DFT results

r2SCAN gives the (110) surface of Pd4CdSi3 [Pmn21] a surface formation energy of 1.0 J/m².